Simulation summary

Mg4Sb2O9 [P-3c1], temp. 300 K | r²SCAN | percentage ratio of third-order to harmonic forces under classical thermal sampling: 14 | % of heat-carrying phonon scattering from 4ph processes: 3 | 100 × κC/(κP + κC): 4